According to r2SCAN+rVV10, HfO2 with the monoclinic P21/c structure and dual cation substitution by Sr (3.12%) and Nb (6.25%) (stress-free, one quasi-random Hf29Nb2SrO64 cell) has a Born effective charge Z* of Nb (average) of 6.16 e, a Born effective charge Z* of Hf (average) of 5.17 e, a Born effective charge Z* of Sr (average) of 2.61 e and a Born effective charge Z* of O (average) of -2.58 e.